crystal, space group, theory, result
intermetallic Sr12Ag6In, Im-3, r2SCAN, computed band gap 0.00 eV
ordered Zr0.5Ti0.5As, P63mc, r2SCAN, absorption cross section per unit volume of a small sphere in water from 400 to 700 nm 16 μm²/μm³; absorption cross section per unit volume of a small sphere in water from 700 to 1350 nm 5.6 μm²/μm³
rubidium calcium mercury chloride (RbCaHgCl5), C2/c, r2SCAN+rVV10, ⟨q_Bader⟩(Rb) 0.88 e; ⟨q_Bader⟩(Ca) 1.60 e; ⟨q_Bader⟩(Hg) 0.90 e; ⟨q_Bader⟩(Cl) -0.68 e
vanthoffite (MgNa6O16S4), -, r2SCAN, mean Na Bader volume 8.5 Å^3; mean Mg Bader volume 4.7 Å^3; mean S Bader volume 3.5 Å^3; mean O Bader volume 16.4 Å^3